Task: estimate the DD-RSH-CAM result for Y on Si's site in α-Si3N4 (P31c) (on the 6c site with 4 N neighbours at a mean 1.74 Å) (remark: the carriers may be the host's own; a charge may not be stable; this method missed its lab check).
Answer: (-3/-1) defect level above the top of the valence band 6.44 eV and (-3/-1) defect level below the bottom of the conduction band 0.82 eV